First-principles data

When an ordered monolayer of the sulfonic acid C18H38O3S (R-SO3H → RSO3* + ½ H2, R = octadecyl) on unmodified gold (111) is calculated with r2SCAN+rVV10 on rev-vdW-DF2 geometries (remark: not checked against measurements; without the herringbone reconstruction; a small difference, which magnifies errors), the ΔE_rxn per additional molecule for a coverage change from 3.43 to 3.92 nm⁻² (exothermic if negative) is -2.3 eV and the ΔE_rxn per additional molecule for a coverage change from 3.92 to 4.58 nm⁻² (exothermic if negative) is -2.5 eV.
We ran BEEF-vdW on rev-vdW-DF2 geometries on an ordered monolayer of the phosphonic acid C8H19O3P (R-PO(OH)2 → RPO3* + H2, R = octyl) on unmodified rhodium (111) (remark: not checked against measurements; a small difference, which magnifies errors) and found that its ΔE_rxn per additional molecule for a coverage change from 3.22 to 4.02 nm⁻² (exothermic if negative) is -0.6 eV and its ΔE_rxn per additional molecule for a coverage change from 4.02 to 4.60 nm⁻² (exothermic if negative) is 0.5 eV.
When an ordered monolayer of the thiol C2H6S (R-SH → RS* + H*, R = ethyl, H* on a surface anion) on rutile TiO2, clean (110) surface is calculated with r2SCAN+rVV10 on rev-vdW-DF2 geometries (remark: not checked against measurements; sensitive to the slab's thickness; a small difference, which magnifies errors; at one density or more, protons moved, so the layer isn't quite the equation's product), the ΔE_rxn per additional molecule for a coverage change from 2.61 to 3.49 nm⁻² (exothermic if negative) is -1.2 eV.
When an ordered monolayer of the alcohol C18H38O (R-OH → RO* + H*, R = octadecyl, H* on a surface anion) on bare β-Ga2O3(010) is calculated with BEEF-vdW on rev-vdW-DF2 geometries (remark: not checked against measurements; the uncoated surface has a lower, rebuilt form; a small difference, which magnifies errors; at one density or more, includes a rearrangement of the surface), the ΔE_rxn per additional molecule for a coverage change from 1.46 to 2.91 nm⁻² (exothermic if negative) is -2.1 eV.
When an ordered monolayer of the carboxylic acid C12H24O3 (R-COOH → RCOO* + H*, R = 11-hydroxyundecyl, H* on a surface anion) on bare wurtzite ZnO(10-10) is calculated with r2SCAN+rVV10 on rev-vdW-DF2 geometries (remark: not checked against measurements; a small difference, which magnifies errors), the ΔE_rxn per additional molecule for a coverage change from 2.98 to 3.98 nm⁻² (exothermic if negative) is -2.4 eV and the ΔE_rxn per additional molecule for a coverage change from 3.98 to 4.47 nm⁻² (exothermic if negative) is -2.2 eV.
When an ordered monolayer of the thiol C6H6S (R-SH → RS* + ½ H2, R = phenyl) on unmodified rhenium (0001) is calculated with BEEF-vdW on rev-vdW-DF2 geometries (remark: not checked against measurements; a small difference, which magnifies errors; at one density or more, a ring has leant over, and binds through its carbons), the ΔE_rxn per additional molecule for a coverage change from 3.81 to 4.36 nm⁻² (exothermic if negative) is -1.8 eV.
When an ordered monolayer of the carboxylic acid C9H18O2 (R-COOH → RCOO* + ½ H2, R = octyl) on unmodified titanium (0001) is calculated with optB88-vdW on rev-vdW-DF2 geometries (remark: not checked against measurements; r2SCAN+rVV10's magnetism here may be an artefact; a small difference, which magnifies errors; at one density or more, a carboxylate has bent over, and binds through its carbon too; at one density or more, without spin, though the layer may be magnetic), the ΔE_rxn per additional molecule for a coverage change from 3.85 to 4.49 nm⁻² (exothermic if negative) is -5.9 eV and the ΔE_rxn per additional molecule for a coverage change from 4.49 to 5.39 nm⁻² (exothermic if negative) is -3.7 eV.
When an ordered monolayer of the phosphonic acid C10H6F17O3P (R-PO(OH)2 → RPO3H* + H*, R = 1H,1H,2H,2H-perfluorodecyl, H* on a surface anion) on bare MgO(100) is calculated with r2SCAN+rVV10 on rev-vdW-DF2 geometries (remark: not checked against measurements; a small difference, which magnifies errors), the ΔE_rxn per additional molecule for a coverage change from 2.84 to 3.25 nm⁻² (exothermic if negative) is -5.2 eV.
We ran BEEF-vdW on rev-vdW-DF2 geometries on an ordered monolayer of the carboxylic acid C19H38O2 (R-COOH → RCOO* + H*, R = octadecyl, H* on a surface anion) on bare GaN(10-10) surface (remark: not checked against measurements; a small difference, which magnifies errors) and found that its ΔE_rxn per additional molecule for a coverage change from 2.43 to 3.04 nm⁻² (exothermic if negative) is -4.6 eV and its ΔE_rxn per additional molecule for a coverage change from 3.04 to 4.06 nm⁻² (exothermic if negative) is -3.3 eV.
When an ordered monolayer of the amine C18H39N (R-NH2 → RNH2*, R = octadecyl) on bare Ni(111) is calculated with r2SCAN+rVV10 on rev-vdW-DF2 geometries (remark: not checked against measurements; a small difference, which magnifies errors), the ΔE_rxn per additional molecule for a coverage change from 3.85 to 4.81 nm⁻² (exothermic if negative) is -2.4 eV and the ΔE_rxn per additional molecule for a coverage change from 4.81 to 5.50 nm⁻² (exothermic if negative) is -2.1 eV.
When an ordered monolayer of the carboxylic acid C19H38O2 (R-COOH → RCOO* + ½ H2, R = octadecyl) on bare Nb(110) is calculated with optB88-vdW on rev-vdW-DF2 geometries (remark: not checked against measurements; a small difference, which magnifies errors; at one density or more, a carboxylate has bent over, and binds through its carbon too), the ΔE_rxn per additional molecule for a coverage change from 3.72 to 4.34 nm⁻² (exothermic if negative) is -4.1 eV and the ΔE_rxn per additional molecule for a coverage change from 4.34 to 5.21 nm⁻² (exothermic if negative) is -4.3 eV.
When an ordered monolayer of the amine C4H11N (R-NH2 → RNH2*, R = butyl) on rutile SnO2, clean (110) surface is calculated with rev-vdW-DF2 (remark: not checked against measurements; sensitive to the slab's thickness; a small difference, which magnifies errors; at one density or more, not every molecule is bonded to the surface), the ΔE_rxn per additional molecule for a coverage change from 3.11 to 4.66 nm⁻² (exothermic if negative) is -0.6 eV.
When an ordered monolayer of the alkene C8H8 (C-H* + R-CH=CH2 → C-CH2CH2R*, R = phenyl) on diamond(111), with one H on each top C atom is calculated with rev-vdW-DF2 (remark: not checked against measurements; a small difference, which magnifies errors), the ΔE_rxn per additional molecule for a coverage change from 3.65 to 4.56 nm⁻² (exothermic if negative) is -1.2 eV and the ΔE_rxn per additional molecule for a coverage change from 4.56 to 5.21 nm⁻² (exothermic if negative) is 2.6 eV.
We ran optB88-vdW on rev-vdW-DF2 geometries on an ordered monolayer of the phosphonic acid C10H6F17O3P (R-PO(OH)2 → RPO3H* + ½ H2, R = 1H,1H,2H,2H-perfluorodecyl) on bare RuAl(110) surface (remark: not checked against measurements; r2SCAN+rVV10's magnetism here may be an artefact; a small difference, which magnifies errors) and found that its ΔE_rxn per additional molecule for a coverage change from 2.28 to 2.66 nm⁻² (exothermic if negative) is -3.6 eV and its ΔE_rxn per additional molecule for a coverage change from 2.66 to 3.19 nm⁻² (exothermic if negative) is -3.8 eV.
When an ordered monolayer of the phosphonic acid C12H24F3O3P (R-PO(OH)2 → RPO3H* + ½ H2, R = 12,12,12-trifluorododecyl) on unmodified platinum (111) is calculated with optB88-vdW on rev-vdW-DF2 geometries (remark: not checked against measurements; a small difference, which magnifies errors), the ΔE_rxn per additional molecule for a coverage change from 3.75 to 4.28 nm⁻² (exothermic if negative) is -2.2 eV.
When an ordered monolayer of the carboxylic acid C8H8O2 (R-COOH → RCOO* + ½ H2, R = benzyl) on bare Mo(110) is calculated with rev-vdW-DF2 (remark: not checked against measurements; a small difference, which magnifies errors; at one density or more, a carboxylate has bent over, and binds through its carbon too), the ΔE_rxn per additional molecule for a coverage change from 3.58 to 4.09 nm⁻² (exothermic if negative) is -2.6 eV and the ΔE_rxn per additional molecule for a coverage change from 4.09 to 4.77 nm⁻² (exothermic if negative) is -2.5 eV.
When an ordered monolayer of the phosphonic acid C6H2F5O3P (R-PO(OH)2 → RPO3H* + H*, R = pentafluorophenyl, H* on a surface anion) on bare monoclinic WO3(001) is calculated with r2SCAN+rVV10 on rev-vdW-DF2 geometries (remark: not checked against measurements; a small difference, which magnifies errors; at one density or more, protons moved, so the layer isn't quite the equation's product), the ΔE_rxn per additional molecule for a coverage change from 1.84 to 3.69 nm⁻² (exothermic if negative) is -2.5 eV.
When an ordered monolayer of the amine C12H27N (R-NH2 → RNH2*, R = dodecyl) on unmodified iridium (111) is calculated with BEEF-vdW on rev-vdW-DF2 geometries (remark: not checked against measurements; a thicker slab probably binds a little more strongly; a small difference, which magnifies errors), the ΔE_rxn per additional molecule for a coverage change from 3.93 to 4.49 nm⁻² (exothermic if negative) is -1.0 eV and the ΔE_rxn per additional molecule for a coverage change from 4.49 to 5.24 nm⁻² (exothermic if negative) is -1.6 eV.
When an ordered monolayer of the alkyne C12H5F17 (R-C≡CH → RCC* + ½ H2, R = 1H,1H,2H,2H-perfluorodecyl) on bare TiN(100) is calculated with r2SCAN+rVV10 on rev-vdW-DF2 geometries (remark: not checked against measurements; a small difference, which magnifies errors), the ΔE_rxn per additional molecule for a coverage change from 2.80 to 3.20 nm⁻² (exothermic if negative) is -1.3 eV and the ΔE_rxn per additional molecule for a coverage change from 3.20 to 3.74 nm⁻² (exothermic if negative) is -1.2 eV.
We ran optB88-vdW on rev-vdW-DF2 geometries on an ordered monolayer of the carboxylic acid C13H10O2 (R-COOH → RCOO* + ½ H2, R = biphenyl-4-yl) on bare NiAl(110) surface (remark: not checked against measurements; a small difference, which magnifies errors) and found that its ΔE_rxn per additional molecule for a coverage change from 3.46 to 4.33 nm⁻² (exothermic if negative) is -3.3 eV.
We ran rev-vdW-DF2 on an ordered monolayer of the thiol C8H18S (R-SH → RS* + ½ H2, R = octyl) on bare θ-TaN(0001), ending in Ta (remark: not checked against measurements; the uncoated surface has a lower, rebuilt form; a small difference, which magnifies errors) and found that its ΔE_rxn per additional molecule for a coverage change from 3.84 to 4.48 nm⁻² (exothermic if negative) is -3.9 eV and its ΔE_rxn per additional molecule for a coverage change from 4.48 to 5.38 nm⁻² (exothermic if negative) is -1.9 eV.
We ran rev-vdW-DF2 on an ordered monolayer of the alkyne C14H26 (R-C≡CH → RCC* + ½ H2, R = dodecyl) on bare Ag(111) (remark: not checked against measurements; a small difference, which magnifies errors) and found that its ΔE_rxn per additional molecule for a coverage change from 3.97 to 4.63 nm⁻² (exothermic if negative) is -1.3 eV and its ΔE_rxn per additional molecule for a coverage change from 4.63 to 5.56 nm⁻² (exothermic if negative) is -0.9 eV.
We ran r2SCAN+rVV10 on rev-vdW-DF2 geometries on an ordered monolayer of the thiol C12H26S (R-SH → RS* + ½ H2, R = dodecyl) on unmodified aluminum (111) (remark: not checked against measurements; a thicker slab binds a little more weakly; a small difference, which magnifies errors) and found that its ΔE_rxn per additional molecule for a coverage change from 3.63 to 4.15 nm⁻² (exothermic if negative) is -1.9 eV and its ΔE_rxn per additional molecule for a coverage change from 4.15 to 4.84 nm⁻² (exothermic if negative) is -1.6 eV.
We ran rev-vdW-DF2 on an ordered monolayer of the thiol C6H6S (R-SH → RS* + H*, R = phenyl, H* on a surface anion) on uncoated hexagonal La2O3 (0001) (remark: not checked against measurements; a small difference, which magnifies errors; at one density or more, includes a rearrangement of the surface) and found that its ΔE_rxn per additional molecule for a coverage change from 2.99 to 3.74 nm⁻² (exothermic if negative) is -2.6 eV and its ΔE_rxn per additional molecule for a coverage change from 3.74 to 4.99 nm⁻² (exothermic if negative) is 0.0 eV.
When an ordered monolayer of the carboxylic acid C12H25NO2 (R-COOH → RCOO* + H*, R = 11-aminoundecyl, H* on a surface anion) on bare monoclinic HfO2(-111) is calculated with r2SCAN+rVV10 on rev-vdW-DF2 geometries (remark: not checked against measurements; a small difference, which magnifies errors), the ΔE_rxn per additional molecule for a coverage change from 2.29 to 4.58 nm⁻² (exothermic if negative) is -2.9 eV.
We ran rev-vdW-DF2 on an ordered monolayer of the thiol C11H25NS (R-SH → RS* + ½ H2, R = 11-aminoundecyl) on unmodified tantalum (110) (remark: not checked against measurements; a small difference, which magnifies errors) and found that its ΔE_rxn per additional molecule for a coverage change from 3.72 to 4.35 nm⁻² (exothermic if negative) is -3.3 eV and its ΔE_rxn per additional molecule for a coverage change from 4.35 to 5.21 nm⁻² (exothermic if negative) is -3.0 eV.
We ran rev-vdW-DF2 on an ordered monolayer of the thiol C7H8S (R-SH → RS* + H*, R = benzyl, H* on a surface anion) on bare monoclinic ZrO2(-111) (remark: not checked against measurements; a small difference, which magnifies errors; at one density or more, protons moved, so the layer isn't quite the equation's product) and found that its ΔE_rxn per additional molecule for a coverage change from 2.25 to 4.51 nm⁻² (exothermic if negative) is -1.1 eV.
When an ordered monolayer of the amine C6H7N (R-NH2 → RNH2*, R = phenyl) on unmodified palladium (111) is calculated with r2SCAN+rVV10 on rev-vdW-DF2 geometries (remark: not checked against measurements; r2SCAN+rVV10's magnetism here may be an artefact; a small difference, which magnifies errors; at one density or more, not every molecule is bonded to the surface; at one density or more, without spin, though the layer may be magnetic), the ΔE_rxn per additional molecule for a coverage change from 4.36 to 5.09 nm⁻² (exothermic if negative) is -0.5 eV.
We ran optB88-vdW on rev-vdW-DF2 geometries on an ordered monolayer of the alcohol C8H18O (R-OH → RO* + ½ H2, R = octyl) on bare Cu(100) (remark: not checked against measurements; a small difference, which magnifies errors) and found that its ΔE_rxn per additional molecule for a coverage change from 3.94 to 4.51 nm⁻² (exothermic if negative) is -1.6 eV and its ΔE_rxn per additional molecule for a coverage change from 4.51 to 5.26 nm⁻² (exothermic if negative) is -1.5 eV.
We ran rev-vdW-DF2 on an ordered monolayer of the alkene C14H28 (Ge-H* + R-CH=CH2 → Ge-CH2CH2R*, R = dodecyl) on H/Ge(111) (1 ML, on-top sites) (remark: not checked against measurements; a small difference, which magnifies errors) and found that its ΔE_rxn per additional molecule for a coverage change from 3.61 to 4.81 nm⁻² (exothermic if negative) is -2.5 eV.
We ran rev-vdW-DF2 on an ordered monolayer of the phosphonic acid C7H9O3P (R-PO(OH)2 → RPO3H* + H*, R = benzyl, H* on a surface anion) on bare AlN(10-10) surface (remark: not checked against measurements; a small difference, which magnifies errors; at one density or more, protons moved, so the layer isn't quite the equation's product) and found that its ΔE_rxn per additional molecule for a coverage change from 2.59 to 3.24 nm⁻² (exothermic if negative) is -6.5 eV.
When an ordered monolayer of the alcohol C18H38O (R-OH → RO* + H*, R = octadecyl, H* on a surface anion) on bare rutile GeO2(110) is calculated with r2SCAN+rVV10 on rev-vdW-DF2 geometries (remark: not checked against measurements; sensitive to the slab's thickness; a small difference, which magnifies errors; at one density or more, protons moved, so the layer isn't quite the equation's product), the ΔE_rxn per additional molecule for a coverage change from 2.80 to 3.74 nm⁻² (exothermic if negative) is -3.1 eV and the ΔE_rxn per additional molecule for a coverage change from 3.74 to 4.20 nm⁻² (exothermic if negative) is -1.4 eV.